First-principles data

HSE06 hybrid DFT predicts that an O vacancy holding one H (charge 0; as H on metal; the missing O was bonded to 1 In, 2 Ga and 1 Zn; nearest metals Ga at 1.8 Å, In at 1.9 Å, Zn at 2.6 Å, Ga at 2.6 Å and In at 3.6 Å) in amorphous indium gallium zinc oxide with an atomic ratio of In:Ga:Zn = 1:2:1 (remark: not checked against measurements; a learned potential made the glass) has an energy relative to the average of the states with one more and one fewer electron (positive means this form is never stable) of 1.42 eV.
HSE06 hybrid DFT gives an O vacancy holding one H (charge 0; as H on metal; the missing O was bonded to 2 In, 1 Ga and 1 Zn; nearest metals In at 1.9 Å, In at 2.5 Å, Zn at 2.6 Å, Ga at 2.9 Å and Zn at 3.4 Å) in low-density a-InGaZnO4 (ρ = 4.75 g/cm³) (remark: not checked against measurements; a learned potential made the glass; it may ionize in a larger cell) an energy relative to the average of the states with one more and one fewer electron (positive means this form is never stable) of 0.27 eV.
HSE06 hybrid DFT gives an O vacancy holding one H (charge 0; as H on metal; the missing O was bonded to 2 Ga; nearest metals Ga at 1.7 Å, Ga at 2.1 Å, Ga at 2.7 Å, Zn at 2.8 Å and Zn at 3.1 Å) in amorphous In-Ga-Zn oxide (In:Ga:Zn = 1:4:1) (remark: not checked against measurements; a learned potential made the glass; it may ionize in a larger cell) an energy relative to the average of the states with one more and one fewer electron (positive means this form is never stable) of 0.82 eV.